Q: What does r²SCAN give for an O atom (bonded to 3 In; 3.26 Å from the defect) at an O vacancy holding one H (charge +1; as H on metal; the missing O was bonded to 4 In; nearest metals In at 2.2 Å, In at 2.3 Å, In at 2.5 Å, In at 2.5 Å and Ga at 3.5 Å) in amorphous InGaZnO4 of low density (5.53 g/cm³) (remark: such values missed their lab check; a learned potential made the glass)?
A: The electric quadrupole coupling constant C_Q of the O-17 nucleus is 5.21 MHz and the η<sub>Q</sub> is 0.39.